| Formula | Space group | System | Theory | Remark | Result |
|---|---|---|---|---|---|
| orthorhombic MoW3Ru10Cu2 | Imm2 | - | PET-OMAD-S (machine-learned potential) | - | G_VRH 130.7 GPa; aggregate Young's modulus Y (VRH) 341.1 GPa; maximum phonon frequency at Γ (simulation cell) 268.4 cm^-1; E_mix (ref. W2Ru5Cu and Mo2Ru5Cu, both Amm2) 0.325 meV atom⁻¹; ν_H 0.305; polycrystalline longitudinal elastic wave velocity v_l 5.851 km/s |
| SrCaMgP2 | - | (110) slab, ~8 Å thick, indexed on the ordered crystal's axes, outermost Ca replaced by Ba | HSE | - | electron affinity 1.40 eV |
| monoclinic NiV2Se6 | C2/m | 2D sheet, 1-layer slab | rVV10 | - | WF 5.26 eV |
| orthorhombic Y2Se3(001) surface | Fddd | 6.0 Å thick layer | SG4 | doubtful: it includes the strain energy of another functional's geometry | surface energy σ 0.53 J m⁻² |